1. baddeleyite-type TiO2 in P21/c: PBE (remark: doubtful) electron effective mass 2.39 m_e; vs observed: TiO2 (anatase, I41/amd): electron mass = 1 m_e (smallest effective mass, slightly oxygen-deficient)
2. carbon dioxide (CO2) in P6222, at a pressure of 9 GPa: LDA (remark: doubtful) direction-averaged hole mass mh (harmonic mean) 1.524 m_e
3. Hf2ZrS6 in R-3: PBE+D3(BJ) electron effective mass 0.57 m_e
4. ZrCrN2 in P4/mmm: PBE D(E) averaged from about 0.2 eV below to about 0.2 eV above EF 0.373 states/eV per atom, average Fermi velocity 5.471 10⁵ m/s, spin polarization near the Fermi level 28.00 %, maximum atom-resolved spin moment 2.855 μB